TiW6Re3 [R-3m] | r²SCAN | ρ 18.32 g/cm³ | signed distance to the hull of all other phases (positive above) 37 meV/atom | cohesive energy Ec 7.64 eV atom⁻¹ | total density of states (TDOS) at EF 0.43 per eV per atom
AcCd2Zn2 [I4/mmm] | r²SCAN | ρ 8.25 g/cm³ | cohesive energy Ec 2.05 eV atom⁻¹ | total density of states (TDOS) at EF 0.747 per eV per atom
Pb2GaSbSe5 [Pnma] | r²SCAN | ρ 6.30 g/cm³ | signed distance to the hull of all other phases (positive above) 22 meV/atom | cohesive energy Ec 3.19 eV atom⁻¹
RhIrSe3 [P21/c] | r2SCAN+rVV10 | ρ 9.72 g/cm³ | signed distance to the hull of all other phases (positive above) 17 meV/atom | cohesive energy Ec 4.74 eV atom⁻¹
Sc2ZnB6 [Pmma] | r²SCAN | ρ 4.21 g/cm³ | signed distance to the hull of all other phases (positive above) 56 meV/atom | cohesive energy Ec 5.74 eV atom⁻¹ | total density of states (TDOS) at EF 0.19 per eV per atom
La3Mg2Sb3O14 [R-3m] | r²SCAN | ρ 6.08 g/cm³ | signed distance to the hull of all other phases (positive above) 7 meV/atom | cohesive energy Ec 5.50 eV atom⁻¹
Sr2NiTaO6 [I4/m] | r2SCAN+U | ρ 7.03 g/cm³ | signed distance to the hull of all other phases (positive above) 31 meV/atom | total density of states (TDOS) at EF 0.09 per eV per atom
Hf6WO6N6 [R-3] | r²SCAN | ρ 10.80 g/cm³ | cohesive energy Ec 7.40 eV atom⁻¹